Within vdW-DF3-opt1, the ordered Cd₀.₂₅Zn₀.₇₅Se₀.₅Te₀.₅(112̄0) surface in R3m, #160 (6.3 Å slab) is found to have a theoretical band gap of 1.6 eV.

Within hybrid DFT (HSE06), a (111) film of Mn3Sb (about 9 Å thick) is found to have a theoretical band gap of 0.0 eV.

Zn₂Pt₂La in I4/mmm, #139 was studied in DFT (PBEsol), where its theoretical band gap equals 0.0 eV.

Within HISS, MnTl₂Cl₂Br₄ in I4/mmm, #139 is found to have a theoretical band gap of 1.1 eV.

Within hybrid DFT (HSE06), Sn₂CuPd in P3̄m1, #164 is found to have a theoretical band gap of 0.0 eV.

Within hybrid DFT (HSE06), a (110) film of PdRhScMg (thickness t ≈ 11 Å) is found to have a theoretical band gap of 0.0 eV.

Within DFT (PBEsol), Mg4La4ZnCd3In4 in P-43m is found to have a theoretical band gap of 0.0 eV.

Within DFT (PBEsol), Ir₄CoY in Cmmm, #65 is found to have a theoretical band gap of 0.0 eV.

The (100) surface of Ta2Mo9 in P-1 (15.5 Å film) was studied in hybrid DFT (HSE06), where its theoretical band gap equals 0.0 eV.

Within hybrid DFT (HSE06), Sn₂RbKS₂O in C2/m, #12 is found to have a theoretical band gap of 1.4 eV.

In5P3Sb2 in Imm2 was studied in r²SCAN+rVV10, where its theoretical band gap equals 0.0 eV.

Within HSE12s+SOC, ZnCaBaP₂ in Cmc2₁, #36 is found to have a theoretical band gap of 1.2 eV.